DFT results

Compound; Symmetry; System; Method; Near-Fermi-level density of states (DOS, window half-width ≈ 0.4 eV) [states/eV per atom]
Mg3Ir2PtIn3; P-62m; neutral N_i defect, simulation box of 27 atoms; HSE06; 0.331